Compound & Case & Functional & Remark & Barrier height for polarization switching [meV per formula unit] \\
\hline
w-AlN:Gd with Gd at 33.3% of cation sites & (0001) film, in-plane biaxial strain -3%, a single quasi-random Al$_{32}$Gd$_{16}$N$_{48}$ configuration, best (lowest) unconstrained path found for reversing P in 48 f.u. & r2SCAN & not checked against measurements; the path passes a structure below both polar states & 12.6 \\
ZrO$_2$ (polar orthorhombic Pca2₁) doped with Ni on 6.25% of the cation sublattice and charge-balanced by vacancies on 3.12% of O sites & zero stress, single Zr$_{30}$Ni$_2$O$_{62}$ SQS, lowest-energy unconstrained switching path found, 32 f.u. reversed & r2SCAN+rVV10 & not checked against measurements & 17.2 \\